First-principles data

Formula  Case  Theory  Remark  Result
a free-standing (011) film of 12 cation layers cut from polar orthorhombic (Pca21) Hf0.5Zr0.5O2  polar axis c, Hf and Zr in alternate planes, with 3 H2O taken up on each face and 1 × (H⁺ taken off on the positive face and H⁺ added on the negative face) per 37 Å² cell  LDA on r²SCAN+rVV10 geometries  not checked against measurements; the bare film is only metastable  H2O adsorption energy per cell relative to the bare film (negative = favorable) -12.421 eV
a free-standing (001) film of 6 cation layers cut from antipolar orthorhombic (Pbca) HfO2  indexed on a 10.0 × 5.2 × 5.0 Å cell, with 2 HF taken up on each face per 52 Å² cell  one-shot HSE06 on r²SCAN+rVV10 orbitals and geometries  not checked against measurements; the bare film is only metastable  reaction energy per HF taken up by the bare film (negative if exothermic) -2.384 eV
freestanding (100)-oriented ZrO2 thin film 6 cation layers thick, cut from the ferroelectric orthorhombic Pca2_1 phase  polar axis along c, 1 H2O adsorbed on each surface per 26 Å² cell  LDA on r²SCAN+rVV10 geometries  the same calculation in r2SCAN+rVV10 missed its lab check; the bare film is only metastable  reaction energy per H2O taken up by the bare film (negative if exothermic) -2.353 eV